Calculated properties

r2SCAN run on CoHf3Se6 in No. 148 (remark: metallic, and in good metals electrons carry most of the heat) finished: bulk over shear modulus = 1.45, longitudinal sound speed = 3.77 km/s, transverse sound speed = 2.26 km/s, mean sound speed = 2.50 km/s, Debye temperature = 265 K, minimum lattice thermal conductivity = 0.59 W/(m K)
r2SCAN run on Fe3Ta2Se8 in No. 55 finished: electrons per atom (filled shells, Fe 3d) = 6.6, band centre from the Fermi level (filled shells, Fe 3d) = -2.98 eV, electrons per atom (filled shells, Ta 5d) = 3.9, electrons per atom (filled shells, Se 4p) = 4.4, band centre from the Fermi level (filled shells, Se 4p) = -3.62 eV
r2SCAN+rVV10 run on C8H14Cl2N2O2Pd in No. 2 finished: electron effective mass = 18.00 m_e
r2SCAN run on Y2RuPt in P4/mmm finished: states at Fermi level with spin-orbit coupling = 0.34 per eV per atom, cohesive energy with spin-orbit coupling = 5.66 eV/atom
r2SCAN run on Ca2TiIr3 in No. 194 finished: nearest neighbours (Ti–Ir) = 2.60 Å, nearest neighbours (Ca–Ca) = 2.89 Å
r2SCAN+U run on ScCr3O9 in Cc finished: largest spin moment within a sphere = 0.80 μB, mean spin splitting in the top 1 eV of filled states = 0.017 eV, mean spin splitting in the bottom 1 eV of empty states = 0.014 eV, best other order less best altermagnet = 0.9 meV per magnetic atom
r2SCAN run on La2Zn5Ga3 in Ibam finished: absorption of a small sphere in water (400 to 700 nm) = 14 μm²/μm³, absorption of a small sphere in water (700 to 1350 nm) = 6.1 μm²/μm³
r2SCAN run on Sc3P in Pnma finished: wavelength (dip in reflectance) = 400 nm, reflectance (dip in reflectance) = 30 %